Calculated properties

| Crystal | Space group | Case | Functional | Remark | Smallest-magnitude principal value of the ¹³C hyperfine tensor [MHz] | Intermediate-magnitude principal value of the ¹³C hyperfine tensor [MHz] | ¹³C hyperfine principal value Azz (largest in magnitude) [MHz] | Core-polarization contribution to the ¹³C isotropic hyperfine coupling constant [MHz] |
|---|---|---|---|---|---|---|---|---|
| 4H-SiC | P6₃mc | interstitial H adjacent to a vacant Si site (Hᵢ–Va_Si), 4H polytype, charge 0, spin 3/2, on the hexagonal site of Si, about C3v symmetry, nucleus: C with 3 Si at 1.84 to 1.85 Å, with the most spin, mean of 3 alike | HSE06 | a state with opposed spins is lower; not HSE06's ground state | 11.4 | 11.6 | 75.8 | -24.7 |